Calculations on the gas-phase reaction HfCl4 + Si(OSiH3)3 → HfCl3 + SiCl(OSiH3)3 (second reactant: a molecular model of an E′ centre, which is a threefold Si with an unpaired electron; surface modeled: silica) with transition-state theory with Eckart tunneling on PW6B95-D3(BJ)//ωB97X-D3(BJ) (remark: not checked against measurements; another of the model's groups binds in the highest saddle, which may lie too low; overstated, as the saddle lies below the reactants; strong spin-orbit coupling is left out) yield a log10 of the rate constant in cm³ molecule⁻¹ s⁻¹ (100 °C, high-pressure limit) of -12.8, a log10 of the rate constant in cm³ molecule⁻¹ s⁻¹ (200 °C, high-pressure limit) of -13.5, a log10 of the rate constant in cm³ molecule⁻¹ s⁻¹ (300 °C, high-pressure limit) of -14.0 and a log10 of the rate constant in cm³ molecule⁻¹ s⁻¹ (400 °C, high-pressure limit) of -14.2.
Calculations on the gas-phase protolysis Ir(EtCp)(chd) + HI → Ir(chd)I + EtCpH (EtCpH: 1-ethylcyclopentadiene, chd: 1,3-cyclohexadiene) with transition-state theory with Eckart tunneling on PBE0-D3(BJ)//ωB97X-D3(BJ) (remark: the same calculation in ωB97M-V missed its lab check on rates) yield a log10 of the rate constant in cm³ molecule⁻¹ s⁻¹ (100 °C, high-pressure limit) of -23.6, a log10 of the rate constant in cm³ molecule⁻¹ s⁻¹ (200 °C, high-pressure limit) of -21.6, a log10 of the rate constant in cm³ molecule⁻¹ s⁻¹ (300 °C, high-pressure limit) of -20.3 and a log10 of the rate constant in cm³ molecule⁻¹ s⁻¹ (400 °C, high-pressure limit) of -19.4.
With transition-state theory with Eckart tunneling on PW6B95-D3(BJ)//ωB97X-D3(BJ), we obtain for the gas-phase ligand exchange Nb((CH3)3CN)(N(CH3)2)3 + AlH3 → NbH((CH3)3CN)(N(CH3)2)2 + AlH2(N(CH3)2) (remark: not checked against measurements; in ωB97M-V at 300 °C it's limited by collisions, so only an upper bound; overstated, as the saddle lies below the reactants; the pair may be trapped as a complex) a log10 of the rate constant in cm³ molecule⁻¹ s⁻¹ (100 °C, high-pressure limit) of -9.4, a log10 of the rate constant in cm³ molecule⁻¹ s⁻¹ (200 °C, high-pressure limit) of -9.3, a log10 of the rate constant in cm³ molecule⁻¹ s⁻¹ (300 °C, high-pressure limit) of -9.3 and a log10 of the rate constant in cm³ molecule⁻¹ s⁻¹ (400 °C, high-pressure limit) of -9.2.
With transition-state theory with Eckart tunneling on PW6B95-D3(BJ)//ωB97X-D3(BJ), we obtain for the gas-phase ligand exchange MoBr4 + Si2H6 → MoHBr3 + SiH3SiH2Br (remark: not checked against measurements) a log10 of the rate constant in cm³ molecule⁻¹ s⁻¹ (100 °C, high-pressure limit) of -25.6, a log10 of the rate constant in cm³ molecule⁻¹ s⁻¹ (200 °C, high-pressure limit) of -23.1, a log10 of the rate constant in cm³ molecule⁻¹ s⁻¹ (300 °C, high-pressure limit) of -21.4 and a log10 of the rate constant in cm³ molecule⁻¹ s⁻¹ (400 °C, high-pressure limit) of -20.2.
With transition-state theory with Eckart tunneling on PW6B95-D3(BJ)//ωB97X-D3(BJ), we obtain for the gas-phase proton-transfer reaction Si(CH<sub>3</sub>)<sub>4</sub> + HCl → SiCl(CH<sub>3</sub>)<sub>3</sub> + CH<sub>4</sub> (remark: the same calculation in ωB97M-V missed its lab check on rates) a log10 of the rate constant in cm³ molecule⁻¹ s⁻¹ (100 °C, high-pressure limit) of -33.3, a log10 of the rate constant in cm³ molecule⁻¹ s⁻¹ (200 °C, high-pressure limit) of -28.9, a log10 of the rate constant in cm³ molecule⁻¹ s⁻¹ (300 °C, high-pressure limit) of -26.1 and a log10 of the rate constant in cm³ molecule⁻¹ s⁻¹ (400 °C, high-pressure limit) of -24.0.
With transition-state theory with Eckart tunneling on ωB97M-V//ωB97X-D3(BJ), we obtain for the abstraction reaction Nb(CH<sub>3</sub>)<sub>3</sub>Cl<sub>2</sub> + H → Nb(CH<sub>3</sub>)<sub>3</sub>Cl + HCl in the gas phase (remark: not checked against measurements) a log10 of the rate constant in cm³ molecule⁻¹ s⁻¹ (100 °C, high-pressure limit) of -14.2, a log10 of the rate constant in cm³ molecule⁻¹ s⁻¹ (200 °C, high-pressure limit) of -13.4, a log10 of the rate constant in cm³ molecule⁻¹ s⁻¹ (300 °C, high-pressure limit) of -12.8 and a log10 of the rate constant in cm³ molecule⁻¹ s⁻¹ (400 °C, high-pressure limit) of -12.4.
Calculations on the gas-phase oxidative addition of SiH<sub>4</sub> to Pt(CH<sub>3</sub>)<sub>2</sub>(CO)<sub>2</sub> to form PtH(SiH<sub>3</sub>)(CH<sub>3</sub>)<sub>2</sub>(CO)<sub>2</sub> with transition-state theory with Eckart tunneling on PW6B95-D3(BJ)//ωB97X-D3(BJ) (remark: the same calculation in ωB97M-V missed its lab check on rates; may be far slower at low pressure) yield a log10 of the rate constant in cm³ molecule⁻¹ s⁻¹ (100 °C, high-pressure limit) of -26.7, a log10 of the rate constant in cm³ molecule⁻¹ s⁻¹ (200 °C, high-pressure limit) of -23.9, a log10 of the rate constant in cm³ molecule⁻¹ s⁻¹ (300 °C, high-pressure limit) of -22.0 and a log10 of the rate constant in cm³ molecule⁻¹ s⁻¹ (400 °C, high-pressure limit) of -20.7.
Calculations on the gas-phase reaction Hf(CH3)2Cp2 + Si(OH)2(OSiH3)2 → Hf(OSi(OH)(OSiH3)2)(CH3)Cp2 + CH4 (second reactant: a molecular model of a geminal silanol; surface modeled: silica) with transition-state theory with Eckart tunneling on PBE0-D3(BJ)//ωB97X-D3(BJ) (remark: not checked against measurements) yield a log10 of the rate constant in cm³ molecule⁻¹ s⁻¹ (100 °C, high-pressure limit) of -18.2, a log10 of the rate constant in cm³ molecule⁻¹ s⁻¹ (200 °C, high-pressure limit) of -18.2, a log10 of the rate constant in cm³ molecule⁻¹ s⁻¹ (300 °C, high-pressure limit) of -18.2 and a log10 of the rate constant in cm³ molecule⁻¹ s⁻¹ (400 °C, high-pressure limit) of -18.2.
With transition-state theory with Eckart tunneling on r2SCAN-D4//ωB97X-D3(BJ), we obtain for gas-phase ligand exchange between B(CH<sub>3</sub>)<sub>3</sub> and Zn(C<sub>2</sub>H<sub>5</sub>)<sub>2</sub> to form B(CH<sub>2</sub>CH<sub>3</sub>)(CH<sub>3</sub>)<sub>2</sub> and Zn(C<sub>2</sub>H<sub>5</sub>)(CH<sub>3</sub>) (remark: not checked against measurements) a log10 of the rate constant in cm³ molecule⁻¹ s⁻¹ (100 °C, high-pressure limit) of -18.2, a log10 of the rate constant in cm³ molecule⁻¹ s⁻¹ (200 °C, high-pressure limit) of -17.7, a log10 of the rate constant in cm³ molecule⁻¹ s⁻¹ (300 °C, high-pressure limit) of -17.3 and a log10 of the rate constant in cm³ molecule⁻¹ s⁻¹ (400 °C, high-pressure limit) of -17.0.
With transition-state theory with Eckart tunneling on r2SCAN-D4//ωB97X-D3(BJ), we obtain for the gas-phase abstraction Ru(cymene)(chd) + H → Ru(cyclo[C(CH(CH2)(CH3))CHCHC(CH3)CHCH])(chd) + H2 (chd: 1,3-cyclohexadiene, cymene: p-cymene) (remark: not checked against measurements) a log10 of the rate constant in cm³ molecule⁻¹ s⁻¹ (100 °C, high-pressure limit) of -12.3, a log10 of the rate constant in cm³ molecule⁻¹ s⁻¹ (200 °C, high-pressure limit) of -12.0, a log10 of the rate constant in cm³ molecule⁻¹ s⁻¹ (300 °C, high-pressure limit) of -11.8 and a log10 of the rate constant in cm³ molecule⁻¹ s⁻¹ (400 °C, high-pressure limit) of -11.6.
With transition-state theory with Eckart tunneling on r2SCAN-D4//ωB97X-D3(BJ), we obtain for the gas-phase oxidative addition Pt(CH3)2 + CH3OH → PtH(CH3O)(CH3)2 (remark: the same calculation in ωB97M-V missed its lab check on rates; may be far slower at low pressure) a log10 of the rate constant in cm³ molecule⁻¹ s⁻¹ (100 °C, high-pressure limit) of -20.2, a log10 of the rate constant in cm³ molecule⁻¹ s⁻¹ (200 °C, high-pressure limit) of -18.9, a log10 of the rate constant in cm³ molecule⁻¹ s⁻¹ (300 °C, high-pressure limit) of -18.0 and a log10 of the rate constant in cm³ molecule⁻¹ s⁻¹ (400 °C, high-pressure limit) of -17.4.
With transition-state theory with Eckart tunneling on r2SCAN-D4//ωB97X-D3(BJ), we obtain for the ligand redistribution RhCl(PF3)2(g) + Zn(C2H5)2(g) → Rh(C2H5)(PF3)2(g) + Zn(C2H5)Cl(g) (remark: not checked against measurements; overstated, as the saddle lies below the reactants) a log10 of the rate constant in cm³ molecule⁻¹ s⁻¹ (100 °C, high-pressure limit) of -9.6, a log10 of the rate constant in cm³ molecule⁻¹ s⁻¹ (200 °C, high-pressure limit) of -9.8, a log10 of the rate constant in cm³ molecule⁻¹ s⁻¹ (300 °C, high-pressure limit) of -10.7 and a log10 of the rate constant in cm³ molecule⁻¹ s⁻¹ (400 °C, high-pressure limit) of -11.6.
Calculations on the gas-phase protolysis RhCl(CO)2 + N2H4 → Rh(NH2NH)(CO)2 + HCl with transition-state theory with Eckart tunneling on PW6B95-D3(BJ)//ωB97X-D3(BJ) (remark: the same calculation in ωB97M-V missed its lab check on rates; overstated, as the saddle lies below the reactants; the pair may be trapped as a complex) yield a log10 of the rate constant in cm³ molecule⁻¹ s⁻¹ (100 °C, high-pressure limit) of -10.1, a log10 of the rate constant in cm³ molecule⁻¹ s⁻¹ (200 °C, high-pressure limit) of -10.6, a log10 of the rate constant in cm³ molecule⁻¹ s⁻¹ (300 °C, high-pressure limit) of -11.3 and a log10 of the rate constant in cm³ molecule⁻¹ s⁻¹ (400 °C, high-pressure limit) of -11.9.
Calculations on the protolytic ligand substitution of WF<sub>6</sub>(g) with HN(CH<sub>3</sub>)<sub>2</sub>(g) that produces W(N(CH<sub>3</sub>)<sub>2</sub>)F<sub>5</sub>(g) and releases HF(g) with transition-state theory with Eckart tunneling on ωB97M-V//ωB97X-D3(BJ) (remark: this method missed its lab check on rates) yield a log10 of the rate constant in cm³ molecule⁻¹ s⁻¹ (100 °C, high-pressure limit) of -26.6, a log10 of the rate constant in cm³ molecule⁻¹ s⁻¹ (200 °C, high-pressure limit) of -24.0, a log10 of the rate constant in cm³ molecule⁻¹ s⁻¹ (300 °C, high-pressure limit) of -22.3 and a log10 of the rate constant in cm³ molecule⁻¹ s⁻¹ (400 °C, high-pressure limit) of -21.1.
With transition-state theory with Eckart tunneling on PBE0-D3(BJ)//ωB97X-D3(BJ), we obtain for the gas-phase oxidative addition Ru(Me-amd)2(CO) + HCl → RuH(Me-amd)2Cl(CO) (Me-amd: N,N'-dimethylacetamidinate) (remark: the same calculation in ωB97M-V missed its lab check on rates; part of the path wasn't followed, so the barrier may be higher; one step's saddle wasn't found in DFT; overstated, as the saddle lies below the reactants; may be far slower at low pressure) a log10 of the rate constant in cm³ molecule⁻¹ s⁻¹ (100 °C, high-pressure limit) of -11.3, a log10 of the rate constant in cm³ molecule⁻¹ s⁻¹ (200 °C, high-pressure limit) of -11.6, a log10 of the rate constant in cm³ molecule⁻¹ s⁻¹ (300 °C, high-pressure limit) of -11.8 and a log10 of the rate constant in cm³ molecule⁻¹ s⁻¹ (400 °C, high-pressure limit) of -11.9.
With transition-state theory with Eckart tunneling on r2SCAN-D4//ωB97X-D3(BJ), we obtain for the gas-phase oxidative addition of SiH<sub>2</sub>Cl<sub>2</sub> to CuI to form Cu(SiH<sub>2</sub>Cl)ClI (remark: the same calculation in ωB97M-V missed its lab check on rates; needs a change of spin, so may be far slower; may be far slower at low pressure; a path in another spin may be far faster) a log10 of the rate constant in cm³ molecule⁻¹ s⁻¹ (100 °C, triplet path, high-pressure limit) of -31.3, a log10 of the rate constant in cm³ molecule⁻¹ s⁻¹ (200 °C, triplet path, high-pressure limit) of -27.4, a log10 of the rate constant in cm³ molecule⁻¹ s⁻¹ (300 °C, triplet path, high-pressure limit) of -24.8 and a log10 of the rate constant in cm³ molecule⁻¹ s⁻¹ (400 °C, triplet path, high-pressure limit) of -23.0.
Calculations on the gas-phase reaction CoCp(CO) + Si(CH3)(OSiH3)3 → Co(Si(OSiH3)3)(CH3)Cp(CO) (second reactant: a molecular model of a methyl; surface modeled: a low-k organosilicate) with transition-state theory with Eckart tunneling on PBE0-D3(BJ)//ωB97X-D3(BJ) (remark: not checked against measurements; another of the model's groups binds in the highest saddle, which may lie too low; needs a change of spin, so may be far slower; a path in another spin may be far faster) yield a log10 of the rate constant in cm³ molecule⁻¹ s⁻¹ (100 °C, singlet path, high-pressure limit) of -27.2, a log10 of the rate constant in cm³ molecule⁻¹ s⁻¹ (200 °C, singlet path, high-pressure limit) of -25.2, a log10 of the rate constant in cm³ molecule⁻¹ s⁻¹ (300 °C, singlet path, high-pressure limit) of -23.9 and a log10 of the rate constant in cm³ molecule⁻¹ s⁻¹ (400 °C, singlet path, high-pressure limit) of -22.9.
Calculations on the gas-phase abstraction Ru(EtCp)2 + H → Ru(cyclo[C(CH2CH2)CHCHCHCH])(EtCp) + H2 with transition-state theory with Eckart tunneling on PBE0-D3(BJ)//ωB97X-D3(BJ) (remark: not checked against measurements) yield a log10 of the rate constant in cm³ molecule⁻¹ s⁻¹ (100 °C, high-pressure limit) of -14.1, a log10 of the rate constant in cm³ molecule⁻¹ s⁻¹ (200 °C, high-pressure limit) of -13.5, a log10 of the rate constant in cm³ molecule⁻¹ s⁻¹ (300 °C, high-pressure limit) of -12.9 and a log10 of the rate constant in cm³ molecule⁻¹ s⁻¹ (400 °C, high-pressure limit) of -12.6.
Calculations on the gas-phase oxidative addition Mo(CH2CHCH2)Cp(CO) + CH3CH2I → Mo(CH2CHCH2)(C2H5)CpI(CO) with transition-state theory with Eckart tunneling on r2SCAN-D4//ωB97X-D3(BJ) (remark: the same calculation in ωB97M-V missed its lab check on rates; may be far slower at low pressure; backside and radical paths weren't searched) yield a log10 of the rate constant in cm³ molecule⁻¹ s⁻¹ (100 °C, high-pressure limit) of -22.0, a log10 of the rate constant in cm³ molecule⁻¹ s⁻¹ (200 °C, high-pressure limit) of -20.7, a log10 of the rate constant in cm³ molecule⁻¹ s⁻¹ (300 °C, high-pressure limit) of -19.8 and a log10 of the rate constant in cm³ molecule⁻¹ s⁻¹ (400 °C, high-pressure limit) of -19.2.
With transition-state theory with Eckart tunneling on PBE0-D3(BJ)//ωB97X-D3(BJ), we obtain for the gas-phase reaction HfCpCl3 + HOSiH2OSiH2OH → Hf(OSiH2OSiH2OH)Cl3 + CpH (second reactant: a molecular model of a pair of neighbouring silanols; surface modeled: silica) (remark: not checked against measurements; a proton relay through the neighboring OH wasn't searched, and can be far lower; another of the model's groups binds in the highest saddle, which may lie too low) a log10 of the rate constant in cm³ molecule⁻¹ s⁻¹ (100 °C, high-pressure limit) of -19.2, a log10 of the rate constant in cm³ molecule⁻¹ s⁻¹ (200 °C, high-pressure limit) of -18.8, a log10 of the rate constant in cm³ molecule⁻¹ s⁻¹ (300 °C, high-pressure limit) of -18.5 and a log10 of the rate constant in cm³ molecule⁻¹ s⁻¹ (400 °C, high-pressure limit) of -18.3.
Calculations on the abstraction reaction SiCl(CH<sub>3</sub>)<sub>3</sub> + SiH<sub>3</sub> → Si(CH<sub>3</sub>)<sub>3</sub> + SiH<sub>3</sub>Cl in the gas phase with transition-state theory with Eckart tunneling on PW6B95-D3(BJ)//ωB97X-D3(BJ) yield a log10 of the rate constant in cm³ molecule⁻¹ s⁻¹ (100 °C, high-pressure limit) of -25.0, a log10 of the rate constant in cm³ molecule⁻¹ s⁻¹ (200 °C, high-pressure limit) of -22.5, a log10 of the rate constant in cm³ molecule⁻¹ s⁻¹ (300 °C, high-pressure limit) of -20.9 and a log10 of the rate constant in cm³ molecule⁻¹ s⁻¹ (400 °C, high-pressure limit) of -19.7.
With transition-state theory with Eckart tunneling on ωB97M-V//ωB97X-D3(BJ) (ωB97X-V for some structures), we obtain for the homogeneous gas-phase reaction of the Mo(N(CH<sub>3</sub>)<sub>2</sub>)4 precursor with SiH<sub>4</sub> (silylated product Mo(N(CH<sub>3</sub>)<sub>2</sub>)3(SiH<sub>3</sub>), byproduct HN(CH<sub>3</sub>)<sub>2</sub>) (remark: not checked against measurements; needs a change of spin, so may be far slower) a log10 of the rate constant in cm³ molecule⁻¹ s⁻¹ (100 °C, singlet path, high-pressure limit) of -30.3, a log10 of the rate constant in cm³ molecule⁻¹ s⁻¹ (200 °C, singlet path, high-pressure limit) of -26.8, a log10 of the rate constant in cm³ molecule⁻¹ s⁻¹ (300 °C, singlet path, high-pressure limit) of -24.4 and a log10 of the rate constant in cm³ molecule⁻¹ s⁻¹ (400 °C, singlet path, high-pressure limit) of -22.7.
Calculations on the gas-phase protolysis Ru(C2H5)Cp(CO)2 + HCl → RuCpCl(CO)2 + C2H6 with transition-state theory with Eckart tunneling on ωB97M-V//ωB97X-D3(BJ) (remark: this method missed its lab check on rates; one step's saddle wasn't found in DFT) yield a log10 of the rate constant in cm³ molecule⁻¹ s⁻¹ (100 °C, high-pressure limit) of -24.3, a log10 of the rate constant in cm³ molecule⁻¹ s⁻¹ (200 °C, high-pressure limit) of -22.0, a log10 of the rate constant in cm³ molecule⁻¹ s⁻¹ (300 °C, high-pressure limit) of -20.5 and a log10 of the rate constant in cm³ molecule⁻¹ s⁻¹ (400 °C, high-pressure limit) of -19.4.
With transition-state theory with Eckart tunneling on PW6B95-D3(BJ)//ωB97X-D3(BJ), we obtain for the gas-phase protolysis Ru(EtCp)2 + CH3OH → Ru(CH3O)(EtCp) + EtCpH (EtCpH: 1-ethylcyclopentadiene) (remark: the same calculation in ωB97M-V missed its lab check on rates) a log10 of the rate constant in cm³ molecule⁻¹ s⁻¹ (100 °C, high-pressure limit) of -43.0, a log10 of the rate constant in cm³ molecule⁻¹ s⁻¹ (200 °C, high-pressure limit) of -36.3, a log10 of the rate constant in cm³ molecule⁻¹ s⁻¹ (300 °C, high-pressure limit) of -32.4 and a log10 of the rate constant in cm³ molecule⁻¹ s⁻¹ (400 °C, high-pressure limit) of -29.7.
Calculations on the protolytic ligand substitution of TaF<sub>5</sub>(g) with HN(CH<sub>3</sub>)<sub>2</sub>(g) that produces Ta(N(CH<sub>3</sub>)<sub>2</sub>)F<sub>4</sub>(g) and releases HF(g) with transition-state theory with Eckart tunneling on PW6B95-D3(BJ)//ωB97X-D3(BJ) (remark: the same calculation in ωB97M-V missed its lab check on rates; the pair may be trapped as a complex) yield a log10 of the rate constant in cm³ molecule⁻¹ s⁻¹ (100 °C, high-pressure limit) of -19.6, a log10 of the rate constant in cm³ molecule⁻¹ s⁻¹ (200 °C, high-pressure limit) of -18.3, a log10 of the rate constant in cm³ molecule⁻¹ s⁻¹ (300 °C, high-pressure limit) of -17.4 and a log10 of the rate constant in cm³ molecule⁻¹ s⁻¹ (400 °C, high-pressure limit) of -16.7.
Calculations on the gas-phase reaction MoOCl4 + Si(OOH)(OSiH3)3 → Mo(OOSi(OSiH3)3)(OH)Cl4 (second reactant: a molecular model of a hydroperoxide; surface modeled: silica) with transition-state theory with Eckart tunneling on ωB97M-V//ωB97X-D3(BJ) (remark: not checked against measurements; another of the model's groups binds in the highest saddle, which may lie too low) yield a log10 of the rate constant in cm³ molecule⁻¹ s⁻¹ (100 °C, high-pressure limit) of -31.6, a log10 of the rate constant in cm³ molecule⁻¹ s⁻¹ (200 °C, high-pressure limit) of -28.7, a log10 of the rate constant in cm³ molecule⁻¹ s⁻¹ (300 °C, high-pressure limit) of -26.8 and a log10 of the rate constant in cm³ molecule⁻¹ s⁻¹ (400 °C, high-pressure limit) of -25.4.
With transition-state theory with Eckart tunneling on PBE0-D3(BJ)//ωB97X-D3(BJ), we obtain for the gas-phase reaction MoH2Cp2 + HOSiH2OSiH2OH → MoH(OSiH2OSiH2OH)Cp2 + H2 (second reactant: a molecular model of a pair of neighbouring silanols; surface modeled: silica) (remark: not checked against measurements; a proton relay through the neighboring OH wasn't searched, and can be far lower) a log10 of the rate constant in cm³ molecule⁻¹ s⁻¹ (100 °C, high-pressure limit) of -36.8, a log10 of the rate constant in cm³ molecule⁻¹ s⁻¹ (200 °C, high-pressure limit) of -32.4, a log10 of the rate constant in cm³ molecule⁻¹ s⁻¹ (300 °C, high-pressure limit) of -29.5 and a log10 of the rate constant in cm³ molecule⁻¹ s⁻¹ (400 °C, high-pressure limit) of -27.4.
Calculations on the vapor-phase oxidative addition (OA) step RhCl3 + SiH4 → RhH(SiH3)Cl3 with transition-state theory with Eckart tunneling on PBE0-D3(BJ)//ωB97X-D3(BJ) (remark: the same calculation in ωB97M-V missed its lab check on rates; a ground state's spin is unsure; overstated, as the saddle lies below the reactants; may be far slower at low pressure) yield a log10 of the rate constant in cm³ molecule⁻¹ s⁻¹ (100 °C, high-pressure limit) of -9.4, a log10 of the rate constant in cm³ molecule⁻¹ s⁻¹ (200 °C, high-pressure limit) of -9.3, a log10 of the rate constant in cm³ molecule⁻¹ s⁻¹ (300 °C, high-pressure limit) of -9.5 and a log10 of the rate constant in cm³ molecule⁻¹ s⁻¹ (400 °C, high-pressure limit) of -9.7.
With transition-state theory with Eckart tunneling on PBE0-D3(BJ)//ωB97X-D3(BJ), we obtain for the gas-phase silylation ScCp2Cl + SiH4 → Sc(SiH3)Cp2 + HCl (remark: not checked against measurements) a log10 of the rate constant in cm³ molecule⁻¹ s⁻¹ (100 °C, high-pressure limit) of -35.3, a log10 of the rate constant in cm³ molecule⁻¹ s⁻¹ (200 °C, high-pressure limit) of -29.9, a log10 of the rate constant in cm³ molecule⁻¹ s⁻¹ (300 °C, high-pressure limit) of -26.6 and a log10 of the rate constant in cm³ molecule⁻¹ s⁻¹ (400 °C, high-pressure limit) of -24.4.
Calculations on the gas-phase abstraction Ru(dmpd)2 + OH → Ru(CH3C(CH2)CHC(CH2)CH2)(dmpd) + H2O (dmpd: 2,4-dimethylpentadienyl) with transition-state theory with Eckart tunneling on PW6B95-D3(BJ)//ωB97X-D3(BJ) (remark: not checked against measurements; overstated, as the saddle lies below the reactants) yield a log10 of the rate constant in cm³ molecule⁻¹ s⁻¹ (100 °C, high-pressure limit) of -11.3, a log10 of the rate constant in cm³ molecule⁻¹ s⁻¹ (200 °C, high-pressure limit) of -11.6, a log10 of the rate constant in cm³ molecule⁻¹ s⁻¹ (300 °C, high-pressure limit) of -11.8 and a log10 of the rate constant in cm³ molecule⁻¹ s⁻¹ (400 °C, high-pressure limit) of -11.9.
Calculations on the gas-phase reaction HfCp2Cl2 + SiH3OH → Hf(OSiH3)Cp2Cl + HCl (second reactant: a molecular model of a lone silanol, in its smallest model; surface modeled: silica) with transition-state theory with Eckart tunneling on PBE0-D3(BJ)//ωB97X-D3(BJ) (remark: not checked against measurements) yield a log10 of the rate constant in cm³ molecule⁻¹ s⁻¹ (100 °C, high-pressure limit) of -16.0, a log10 of the rate constant in cm³ molecule⁻¹ s⁻¹ (200 °C, high-pressure limit) of -15.8, a log10 of the rate constant in cm³ molecule⁻¹ s⁻¹ (300 °C, high-pressure limit) of -15.7 and a log10 of the rate constant in cm³ molecule⁻¹ s⁻¹ (400 °C, high-pressure limit) of -15.6.
Calculations on the gas-phase protolysis ScCp3 + HI → ScCp2I + CpH with transition-state theory with Eckart tunneling on PBE0-D3(BJ)//ωB97X-D3(BJ) (remark: the same calculation in ωB97M-V missed its lab check on rates) yield a log10 of the rate constant in cm³ molecule⁻¹ s⁻¹ (100 °C, high-pressure limit) of -13.1, a log10 of the rate constant in cm³ molecule⁻¹ s⁻¹ (200 °C, high-pressure limit) of -13.1, a log10 of the rate constant in cm³ molecule⁻¹ s⁻¹ (300 °C, high-pressure limit) of -13.1 and a log10 of the rate constant in cm³ molecule⁻¹ s⁻¹ (400 °C, high-pressure limit) of -13.1.